{"compound": "clean Cu(111) surface", "system": "reaction [C6H6N]* + Si2Cl6 → Cl* + [C6H6N]Si(SiCl3)Cl2 at a full inhibitor layer of aniline (bound by aniline → C6H6N* + ½ H2; 5.4 per nm²), 1.48 nm² of surface per supercell", "method": "optB88-vdW//r2SCAN+rVV10", "remark": "not checked against measurements; a surface atom is drawn up, over an unknown barrier", "final-state energy with products adsorbed, relative to reactants at infinite separation [eV]": -0.57, "ΔE, separated reactants → separated products [eV]": 0.52}
{"compound": "amorphous HfO2 with 6.7 OH per nm²", "system": "reaction O-H* + HfCpCl3 → O-Hf(C5H5)Cl2* + HCl (HfCpCl3 = trichloro(cyclopentadienyl)hafnium) at a full inhibitor layer of butanethiol (bound by BuSH + OH* → C4H9S* + H2O; 3.3 per nm²), less one molecule per cell,, 1.19 nm² cell", "method": "optB88-vdW//r2SCAN+rVV10", "remark": "not checked against measurements; one patch of a glass that a learned potential made", "saddle-point energy relative to the isolated reactants [eV]": -0.75, "reaction barrier from the adsorbed state [eV]": 0.80, "ETS(inhibited) − ETS(uninhibited), each at its best site [eV]": 0.44, "final-state energy with products adsorbed, relative to reactants at infinite separation [eV]": -1.03, "ΔE, separated reactants → separated products [eV]": -0.71}
{"compound": "bare Ru(10-10)", "system": "reaction [C6H6N]* + MoCl5 → Cl* + [C6H6N]MoCl4* at a full inhibitor layer of aniline (bound by aniline → C6H6N* + ½ H2; 3.3 per nm²), 0.92 nm² cell, gas at 10 Pa", "method": "transition-state theory on rev-vdW-DF2//r2SCAN+rVV10", "remark": "not checked against measurements; each molecule is taken to wait as the bound ion; its electronic state is in doubt; r2SCAN+rVV10's magnetism here may be an artefact; the adsorbed precursor is ionized, so this holds only at about one per cell; with estimated vibrations", "Arrhenius activation energy for reaction from the adsorbed state (400 °C) [eV]": 0.72, "log10 of the rate constant from the adsorbed state in s⁻¹ at 400 °C": 5.6, "lg(rf / s⁻¹) per site, reverse reaction excluded, T = 400 °C": 3.8}
{"compound": "a-Al2O3 with a surface OH coverage of 7.2 per nm²", "system": "reaction O-H* + WOCl4 → O-WOCl3* + HCl at a full inhibitor layer of (dimethylamino)trimethylsilane (bound by SiMe3(NMe2) + H* → SiC3H9* + C2H7N; 2.7 per nm²), less one molecule per cell,, 1.11 nm² of surface per supercell", "method": "ωB97M-V//r2SCAN+rVV10", "remark": "not checked against measurements; one patch of a glass that a learned potential made; the slab has a lower form", "saddle-point energy relative to the isolated reactants [eV]": -0.82, "reaction barrier from the adsorbed state [eV]": 0.62, "ETS(inhibited) − ETS(uninhibited), each at its best site [eV]": 0.54, "final-state energy with products adsorbed, relative to reactants at infinite separation [eV]": -1.61, "ΔE, separated reactants → separated products [eV]": -1.37}